According to r2SCAN, a neutral Pd-on-W antisite defect in Pd₂W in Immm, #71 (27 atoms/cell) has an average DOS within approximately ±0.4 eV of the Fermi level of 0.623 states/eV per atom.
At the r2SCAN+rVV10 level, Se replacing O (next to 2 Cu) in CuSr₂O₃ in Immm, #71 (1 out of 15) shows an average DOS within approximately ±0.4 eV of the Fermi level of 0.132 states/eV per atom.
According to WC, L12 TiPt3 in Pm-3m (remark: doubtful: the average over energy may be far from the value at the Fermi level itself, and can even change the other way) has an average DOS within approximately ±0.4 eV of the Fermi level of 0.758 states/eV per atom.
At the OFR2 level, Mg substituting for Ag in PtAg3 in Pm-3m (1 in 24) shows an average DOS within approximately ±0.4 eV of the Fermi level of 0.289 states/eV per atom.
At the PBEsol level, Zn substituting for Ge in Yb2SnGe2 in P4/mbm (1 in 12) (remark: doubtful: two programs disagree under PBEsol) shows an average DOS within approximately ±0.4 eV of the Fermi level of 4.127 states/eV per atom.
At the r2SCAN level, a neutral Ga vacancy defect in AlGaBa₂ in R3m, #160 (28 atoms/cell) shows an average DOS within approximately ±0.4 eV of the Fermi level of 0.848 states/eV per atom.
At the r2SCAN+D3(BJ) level, VS₂ in R3m, #160 shows an average DOS within approximately ±0.4 eV of the Fermi level of 0.287 states/eV per atom, a spin polarization ratio near the Fermi energy of -59.22 %, a VRH shear modulus G of 32.39 GPa, a Hill-averaged Young's modulus of 79.85 GPa, a largest atomic spin magnetic moment of 0.956 Bohr magnetons and a Poisson's ratio from the Hill-averaged bulk and shear moduli of 0.233.
At the SCAN+rVV10 level, Bi substituting for Al in beta1-Cu3Al in Fm-3m (1 in 8) shows an average DOS within approximately ±0.4 eV of the Fermi level of 0.268 states/eV per atom.